Computed values

According to HSE06-D3(BJ)//r2SCAN+rVV10, the etch step (*Si)3Si(NH2) + HCl(g) → (*Si)2SiCl(NH2) + *SiH (HCl breaking the Si-Si back bond) on Si(111), with one H on each top Si atom (1.15 nm² cell) (remark: not checked against measurements) has a binding energy of the reactant to the surface (negative if bound) of -0.39 eV and an energy of reaction (infinitely separated reactants to product) of 0.09 eV.

At the ωB97M-V//r2SCAN+rVV10 level, the reaction O-SiH3* + O3 → O-SiH2(OOOH)* (oxidant's insertion; following O-H* + SiH3(NiPr2) → O-SiH3* + HNiPr2; the grafted Si is bonded to one O of the surface) on α-cristobalite SiO₂(101) with 4.9 Q3 silanols (single Si-OH) per nm² (1.63 nm² simulation cell) (remark: not checked against measurements) shows a binding energy before reaction (negative if bound) of -0.25 eV and an E_rxn (product vs. separated reactants) of -4.21 eV.